DFT results

[harmonic phonons in HSE06 (as a correction to r2SCAN's)] ZnSnAsP (I212121): root-mean-square displacement of Sn along one axis at 298 K by HSE06 = 0.092 Å, mean frequency of Sn's vibrations by HSE06 = 140 cm⁻¹